Simulation summary

1. Y7RuI12 (space group R-3, No. 148): rMS-RPBEl near-Fermi-level density of states (DOS, window half-width ≈ 0.4 eV) 0.437 states/eV per atom, electron spin polarization in an energy window around E_F -17.03 %, largest local spin magnetic moment μ_spin 0.095 μ_B
2. CsCl-type cobalt monosilicide, point defect Au_Co, with 12.5% gold: r2SCAN+SOC near-Fermi-level density of states (DOS, window half-width ≈ 0.4 eV) 0.539 states/eV per atom, total magnetization of the cell 4.819 μ_B, largest local spin magnetic moment μ_spin 0.794 μ_B, magnitude of the largest atomic orbital magnetic moment 0.021 μ_B